rev-vdW-DF2 predicts that the SnSe2 monolayer supported on a polar α-In2Se3-like In2Te3 monolayer (commensurate 2×2/√3×√3 heterobilayer, twist angle 30°, strain applied to the polar layer, whose dipole points at SnSe2 on its 4-fold coordinated face) (remark: not checked against measurements; rough, as the gap is nearly or fully closed; sensitive to the choice of valence shells) has an interlayer binding energy of 13.59 meV/Å^2 and a vertical separation between the closest atomic planes of neighboring layers of 3.430 angstrom.
optB86b-vdW predicts that a parallel bilayer of Sb2Te3 sliding from AbCaB CaBcA to AbCaB AbCaB stacking (site letters run upward through the stack, cations lowercase and anions uppercase) (remark: not checked against measurements; sensitive to the choice of valence shells) has an interlayer binding energy (in AbCaB CaBcA stacking) of 25.77 meV/Å², a sliding barrier (out of AbCaB CaBcA stacking) of 62.27 meV per unit cell, a sliding barrier per area (out of AbCaB CaBcA stacking) of 3.949 meV/Å², a sliding barrier (out of AbCaB AbCaB stacking) of 14.50 meV per unit cell and a peak interlayer shear stress (out of AbCaB CaBcA stacking) of 727 MPa.